Computed values

Formula, System, Method, Calculated minimum direct band gap [eV]
ordered AsSeBr0.25Cl0.25I0.5, "two-dimensional (2D) nanosheet, +0.75% uniaxial strain along the shortest lattice vector", PBEsol, 1.350